70.1ZrO2·29.9La2O3 glass by r²SCAN+rVV10 (remark: a learned potential made the glass) => density 5.823 g/cm³, Young's modulus 100 GPa, mean coordination of the cations 6.55, mean bond length 2.301 Å, formation energy -3.72 eV/atom